Calculated properties

r2SCAN gives Au₂CuSn₄ (C2/m) (+4.5% biaxial strain in the (010) plane, other dimensions held) a computed VBM–CBM gap of 0.0 eV.

HSE06 gives CdHgS2 (P4/mmm) a computed VBM–CBM gap of 0.0 eV.

HSE06 predicts that Bi₂Si₃O₉ (P6₃/m) (+2.4% uniaxial strain along [1-100]) has a computed VBM–CBM gap of 5.1 eV.

r2SCAN gives WTiSn₂Se₈ (C2/m) (-1% biaxial strain in the (001) plane) a computed VBM–CBM gap of 0.0 eV.

M05-2X gives C₁₀H₆S₂ (P1̄) a computed VBM–CBM gap of 5.6 eV.

r2SCAN+SOC gives Ga₂Al₂NSb₃ (Cm) a computed VBM–CBM gap of 0.0 eV.

HSE06+D3 gives ordered GaSe₀.₅S₀.₅ (Cm) (-3% uniaxial strain along [100]) a computed VBM–CBM gap of 2.0 eV.

PBEsol predicts that ordered Ge₁.₅Si₁.₅C₂ (Imm2) has a computed VBM–CBM gap of 0.0 eV.

HSEsol gives Fr₄K₂ICl₅ (P3̄m1) (at 4 GPa) a computed VBM–CBM gap of 4.3 eV.

HSE12 gives Ru₇Co (Fm3̄m) a computed VBM–CBM gap of 0.0 eV.

GW (G₀W₀@r2SCAN) gives ordered Ge₁.₅Si₁.₅N₄ (R3) (-3% uniaxial strain along [0001]) a computed VBM–CBM gap of 5.1 eV.

HSE06 predicts that SrTaB₄ (P6/mmm) has a computed VBM–CBM gap of 0.0 eV.

HSE06 gives Li2BeSiTe4 (C2) a computed VBM–CBM gap of 2.1 eV.

GW (G₀W₀@r2SCAN) predicts that MgHg₄Zn₃Se₈ (P3m1) has a computed VBM–CBM gap of 0.7 eV.

rev-vdW-DF2 gives GeH₄ (P2₁2₁2₁) a computed VBM–CBM gap of 5.6 eV.

HSE06 predicts that La6InSn2 (P-62m) has a computed VBM–CBM gap of 0.0 eV.

HSEsol gives LaCr₄Se₈ (R3̄m) (spins alternating (10-10) planes) a computed VBM–CBM gap of 0.0 eV.

HSE06 predicts that K₂NaLaF₆ (P4/mbm) has a computed VBM–CBM gap of 6.9 eV.

HSE06+D3(BJ) gives C₁₀H₄Br₄N₂ (Cc) (remark: doubtful: the cell isn't fully relaxed) a computed VBM–CBM gap of 4.2 eV.

r2SCAN gives KRbSe₂O₈F₂ (P1) (-3% biaxial strain in the (010) plane, other dimensions held) a computed VBM–CBM gap of 3.5 eV.

HSE06 gives TiNb₃CrN₅ (Imm2) a computed VBM–CBM gap of 0.0 eV.

r2SCAN predicts that Mg2AgGaTe3Se (Cc) has a computed VBM–CBM gap of 0.8 eV.

SOGGA gives Hf₂MoSi₂ (C2/m) (on the lattice of Hf2FeSi2) a computed VBM–CBM gap of 0.0 eV.

HISS predicts that Mn4FePtCo4 (P4mm) has a computed VBM–CBM gap of 0.0 eV.

HSE06 gives rhombohedral BaBiO₃ (R3̄) (-2% uniaxial strain along [0001]) a computed VBM–CBM gap of 1.0 eV.

HSE06 predicts that Zr₂Fe₈SiGe₃ (Amm2) (spins ferromagnetic) has a computed VBM–CBM gap of 0.0 eV.

LDA gives GaAl₃N₃Sb (P3m1) a computed VBM–CBM gap of 0.0 eV.

r2SCAN gives In₇P₃AsSb₃ (Imm2) a computed VBM–CBM gap of 0.0 eV.

r2SCAN predicts that Ta₂SnO₆ (C2/m) (-0.8% biaxial strain in the (001) plane) has a computed VBM–CBM gap of 2.5 eV.

PBEsol gives Ca₃Ga₃Si₂SbO₁₄ (P321) (+1.5% biaxial strain in the (0001) plane) a computed VBM–CBM gap of 3.5 eV.

HSE06+D3(BJ) predicts that C₂H₂N₂S (Pnma) (at 2 GPa) has a computed VBM–CBM gap of 3.1 eV.

WC gives ZrTiVN3 (P3m1) a computed VBM–CBM gap of 0.0 eV.